tetragonal CuInSe<sub>2</sub>(110) with a cubic BeTe(110) overlayer, lattice match 2
functional: r²SCAN+rVV10
work of separation W<sub>sep</sub>: 0.23 J/m²
minimum distance across the interface: 2.21 Å
dipole at the interface: -0.22 eV

K(110) on top of TiB(101)
functional: r²SCAN+rVV10
ideal work of separation: 1.02 J/m²
interfacial work of adhesion (bounded above by 2γ of the metal): 0.26 J/m²
Young contact angle θ<sub>Y</sub>: 0 deg
film–substrate separation: 2.25 Å

Fd-3m La2Zr2O7(110) on F-43m ZnS(110)
functional: r²SCAN+rVV10
ideal work of separation: 0.77 J/m²
minimum interfacial distance: 1.97 Å
interfacial dipole energy: -1.65 eV

orthorhombic SiS<sub>2</sub>(010) with a tetragonal ZrO<sub>2</sub>(001) overlayer
functional: r²SCAN+rVV10
ideal work of separation: 0.19 J/m²
minimum interfacial distance: 3.06 Å
interfacial dipole energy: 0.19 eV

Cmcm Ca3VN3(100) on I-42m Zr3GeO8(001)
functional: r²SCAN+rVV10
ideal work of separation: 1.35 J/m²
minimum interfacial distance: 2.18 Å
interfacial dipole energy: -1.96 eV

F-43m CuBr(110) on F-43m ZnS(110)
functional: r²SCAN+rVV10
work of separation W<sub>sep</sub>: 0.85 J/m²
minimum distance across the interface: 2.17 Å
dipole at the interface: -0.15 eV

orthorhombic ThS<sub>2</sub>(100) with a tetragonal TiAl<sub>3</sub>(001) overlayer
functional: r²SCAN+rVV10
remark: this method failed a lab check: work of separation
ideal work of separation: 1.70 J/m²

cubic HoTl(110) with a monoclinic Cu<sub>6</sub>Sn<sub>5</sub>(001) overlayer
functional: r²SCAN+rVV10
ideal work of separation: 2.14 J/m²
minimum interfacial distance: 2.61 Å
ΔΦ (film relative to the substrate): 0.64 eV

cubic TaC(100) with an orthorhombic SrSn(010) overlayer
functional: r²SCAN+rVV10
ideal work of separation: 0.97 J/m²
minimum interfacial distance: 2.82 Å
ΔΦ (film relative to the substrate): -1.46 eV

Mo(110) on Zr-ended SrZrO3(101) (orthorhombic perovskite structure)
functional: r²SCAN+rVV10
remark: this method failed a lab check: a work of adhesion's change between two substrates
ideal work of separation: 1.79 J/m²
interfacial work of adhesion (bounded above by 2γ of the metal): 1.79 J/m²
Young contact angle θ<sub>Y</sub>: 118 deg

cubic RbAu(110) with a cubic Cr(110) overlayer
functional: r²SCAN+rVV10
remark: this method failed a lab check: work of separation
ideal work of separation: 1.60 J/m²

Pm-3m ThTe(110) on P-1 Mg2V2O7(001)
functional: r²SCAN+rVV10
remark: this method failed a lab check: work of separation
ideal work of separation: 1.98 J/m²

orthorhombic Ca<sub>2</sub>GeO<sub>4</sub>(101) with a tetragonal LuVO<sub>4</sub>(100) overlayer
functional: r²SCAN+rVV10
ideal work of separation: 1.25 J/m²
minimum interfacial distance: 2.18 Å
interfacial dipole energy: 2.79 eV

tetragonal TiAlN<sub>2</sub>(001) [rock salt (100)] with a hexagonal La(0001) overlayer
functional: r²SCAN+rVV10
ideal work of separation: 1.67 J/m²
minimum interfacial distance: 2.80 Å
ΔΦ (film relative to the substrate): 1.73 eV

Au(111) on top of NaCl(110)
functional: r²SCAN+rVV10
remark: this method failed a lab check: a work of adhesion's change between two substrates
ideal work of separation: 0.48 J/m²
interfacial work of adhesion (bounded above by 2γ of the metal): 0.48 J/m²
Young contact angle θ<sub>Y</sub>: 128 deg

monoclinic ZrS<sub>3</sub>(001) with a trigonal Rb<sub>2</sub>PtC<sub>2</sub>(10-10) overlayer
functional: r²SCAN+rVV10
ideal work of separation: 0.37 J/m²
minimum interfacial distance: 3.33 Å
interfacial dipole energy: -2.47 eV